First-principles data

r²SCAN gives tin rhenium selenide (SnReSe4) in P2/m a density of states within about 0.2 eV of the Fermi energy of 0.415 states/eV per atom, a spin polarization near the Fermi level of 16.42 % and a largest local spin magnetic moment μ_spin of 1.349 Bohr magnetons.
r2SCAN+rVV10 gives Si3C in P-4m2 a density of states within about 0.2 eV of the Fermi energy of 0.076 states/eV per atom.
GGA-PBE gives TaNbCN in P3m1 a density of states within about 0.2 eV of the Fermi energy of 0.394 states/eV per atom and a mean Fermi speed of 4.628 10⁵ m/s.
rev-vdW-DF2 predicts that a 2D sheet of WNbS3Se has a density of states within about 0.2 eV of the Fermi energy of 0.551 states/eV per atom.
r²SCAN gives silver indium lead antimonide (Ag3In3PbSb) in Pm a density of states within about 0.2 eV of the Fermi energy of 0.379 states/eV per atom.
rVV10 gives the Hf-Cd compound Hf2Cd in I4/mmm a density of states within about 0.2 eV of the Fermi energy of 0.677 states/eV per atom and a mean Fermi speed of 3.450 10⁵ m/s.
rev-vdW-DF2 predicts that WTiS3Se in P3m1 has a density of states within about 0.2 eV of the Fermi energy of 0.282 states/eV per atom.
GGA-PBEsol gives ordered Ti0.5Hf0.5Si in Pmmm a density of states within about 0.2 eV of the Fermi energy of 0.492 states/eV per atom and a mean Fermi speed of 4.513 10⁵ m/s.
GGA-PBE predicts that Hg3AsBi in Cmme has a density of states within about 0.2 eV of the Fermi energy of 0.341 states/eV per atom.
GGA-PBEsol gives ordered Ta1.5Nb1.5Si2 in Amm2 a density of states within about 0.2 eV of the Fermi energy of 0.636 states/eV per atom.
GGA-PBE predicts that WRu3 in Pmmm has a density of states within about 0.2 eV of the Fermi energy of 0.944 states/eV per atom and a mean Fermi speed of 4.180 10⁵ m/s.
GGA-PBE gives PbSiBi2 in P3m1 a density of states within about 0.2 eV of the Fermi energy of 0.278 states/eV per atom and a mean Fermi speed of 6.548 10⁵ m/s.
r²SCAN predicts that a 2D sheet of HfSnS2Se2 (cell parameters taken from HfTiS2Se2) has a density of states within about 0.2 eV of the Fermi energy of 0.136 states/eV per atom.
RPBE gives L12 Fe3Ni in Pm-3m a density of states within about 0.2 eV of the Fermi energy of 1.174 states/eV per atom, a spin polarization near the Fermi level of -63.62 % and a largest local spin magnetic moment μ_spin of 2.607 Bohr magnetons.
r²SCAN predicts that titanium tantalum oxide (TiTaO4) in Cmmm has a density of states within about 0.2 eV of the Fermi energy of 0.446 states/eV per atom, a spin polarization near the Fermi level of 72.88 % and a largest local spin magnetic moment μ_spin of 0.399 Bohr magnetons.
LDA predicts that iron vanadium oxide (FeV2O6) in C2/m has a density of states within about 0.2 eV of the Fermi energy of 0.534 states/eV per atom, a spin polarization near the Fermi level of -99.99 % and a largest local spin magnetic moment μ_spin of 3.424 Bohr magnetons.
GGA-PBE gives palladium nickel silicide (PdNiSi2) in Pmc21 (+2% [001] uniaxial strain) a density of states within about 0.2 eV of the Fermi energy of 0.291 states/eV per atom.
GGA-PBE predicts that the Ag-Cu-In compound Ag5CuIn2 in Pmm2 has a density of states within about 0.2 eV of the Fermi energy of 0.334 states/eV per atom.
GGA-PBEsol predicts that InAl3N3As in P3m1 (+3% biaxial strain in the (0001) plane) has a density of states within about 0.2 eV of the Fermi energy of 0.114 states/eV per atom, an E(ε) − E(0) of 15.56 meV per atom and an average in-plane stress (tensile positive) of 5.618 GPa.
rev-vdW-DF2 gives molybdenum vanadium telluride (MoVTe4) in P-6m2 a density of states within about 0.2 eV of the Fermi energy of 0.301 states/eV per atom, a spin polarization near the Fermi level of -24.98 % and a largest local spin magnetic moment μ_spin of 0.858 Bohr magnetons.
GGA-PBEsol predicts that iron vanadium arsenide (FeVAs2) in P-3m1 has a density of states within about 0.2 eV of the Fermi energy of 0.928 states/eV per atom, a mean Fermi speed of 2.168 10⁵ m/s, a spin polarization near the Fermi level of -31.67 % and a largest local spin magnetic moment μ_spin of 1.386 Bohr magnetons.
GGA-PBEsol predicts that iron gallium nitride (Fe2GaN) in P21 (+1% equibiaxial strain in (010)) has a density of states within about 0.2 eV of the Fermi energy of 0.639 states/eV per atom, a spin polarization near the Fermi level of -55.75 %, a largest local spin magnetic moment μ_spin of 1.647 Bohr magnetons, an E(ε) − E(0) of 1.712 meV per atom and an average in-plane stress (tensile positive) of 2.651 GPa.
rev-vdW-DF2 gives zirconium molybdenum sulfide (ZrMoS4) in P-6m2 (remark: doubtful) a density of states within about 0.2 eV of the Fermi energy of 0.155 states/eV per atom.
GGA-PBE predicts that ruthenium palladium germanide (RuPdGe2) in P21 (remark: doubtful) has a density of states within about 0.2 eV of the Fermi energy of 0.174 states/eV per atom.